First-principles data

PBEsol gives NbCoNiAl [P42/mmc] an atomic volume of 12.9 Å³ per atom. r²SCAN+rVV10 gives hexagonal TiMo2 [P63/mmc] an atomic volume of 16.7 Å³ per atom. r²SCAN predicts that tetragonal Ti2Mn2Co2GaAl [P-4m2] (remark: doubtful) has an atomic volume of 13.5 Å³ per atom. HSE06 predicts that trigonal Cs3Rb3Bi2 [P3m1] ((0001) biaxial strain, ε = -1.6%) has an atomic volume of 54.3 Å³ per atom. SCAN gives tetragonal Cs2K2Mg4Sb3As [I4mm] an atomic volume of 33.5 Å³ per atom. PET-OMat-S (machine-learned potential) gives TaMoIr2Co4 [Cmmm] an atomic volume of 12.9 Å³ per atom. PBEsol predicts that rhombohedral Pb4SnSe2Te3 [R-3m] ((0001) biaxial strain, ε = +0.75%) has an atomic volume of 31.1 Å³ per atom. HSE06 predicts that tetragonal LiZn2GaS4 [I-42m] ((100) biaxial strain, ε = -2.4%) has an atomic volume of 19.5 Å³ per atom.